Calculated properties

With LDA, we obtain for the (010) facet of Sc3AsTe3 [P2_1/m] (3.9 Å film) (remark: doubtful: it includes the strain energy of another functional's geometry) a surface energy of 0.79 J/m2. Calculations on the (101) facet of Fe8Si [I4/mmm] (9.3 Å film) with vdW-DF-cx (remark: doubtful: it includes the strain energy of another functional's geometry) yield a surface energy of 3.57 J/m2. Calculations on the (010) facet of BeHg4Te5 [Cm] (8.9 Å film) with r2SCAN yield a surface energy of 0.14 J/m2. Calculations on the (100) surface of Ni5Ge [C2/m] (14.7 Å film) with PET-OMat-S (machine-learned potential) yield a surface energy of 2.22 J/m2.